Calculated properties

ReSSe [P$\bar{3}$m1] by PBE+D3(BJ) -> lowest optical phonon frequency at Γ (imaginary shown as negative) 24.66 cm-1